First-principles data

At the HISS level, an intermetallic Ta₆Nb₅(100) slab in C2/m, no. 12 (film thickness 17.6 Å) shows a N(E) within ~0.2 eV of EF of 0.957 states/eV per atom. According to HLE17, Ca substituting for K in KNbO3 in P4mm (25% Ca) (remark: doubtful: the moment doesn't fit the electron count, so bands are partly filled on this k-mesh) has a total magnetization of the cell of 0.625 μ_B and a largest local spin magnetic moment μ_spin of 0.153 μ_B.